crystal  space group  system  method  remark  IP [eV]
orthorhombic AgSbSe (010) surface  Pnma  4.3 Å film  DFT (r2SCAN)  -  5.14
monoclinic Sn2HfS4Se2  C2/m  two-dimensional (2D) nanosheet, 2 layers  rVV10  -  6.17
monoclinic Ga3N2P (100) surface  C2  10.1 Å film  DFT (PBEsol)  -  5.63
rhombohedral InScSe2 (11-20) surface  R3m  7.6 Å film  DFT (PBEsol)  -  4.75
monoclinic Ti3Pb2O8 (110) surface  C2/m  5.3 Å film  hybrid DFT (HSE06)  -  6.43
CaPb2Te3  Immm  (010) surface, 6.4 Å film  r²SCAN+rVV10  -  4.66
BaTiO3  P21/m  (001) surface, 12.6 Å film  DFT (PBEsol)  -  5.27
tetragonal ordered PbS0.2Se0.8 (110) surface  I4/m  13.6 Å film  DFT (PBEsol)  -  4.69
Al2PAs  P-6m2  (11-20) surface, 9.1 Å film  hybrid DFT (HSE06)  doubtful: this k-mesh is coarse for a metal  5.62
Bi4In2Ba3  -  (010) surface slab, about 7 Å thick (on the ordered crystal's own axes), with Ga for the outermost In  WC  -  3.41
cubic CuBaAs (001) surface  P2_13  9.9 Å film  mTASK  -  2.31
trigonal AlPSiS  P3m1  two-dimensional (2D) nanosheet, 3 layers  HLE16  doubtful  7.59